Formula; Symmetry; Method; Result
CsBiCl6; R-3m; DFT-HSE06; computed lowest direct bandgap 1.995 eV
TiLiNaTeO6; R3; DFT-HSE06; "computed lowest direct bandgap 4.795 eV; 50th-percentile optical transition energy 10.14 eV"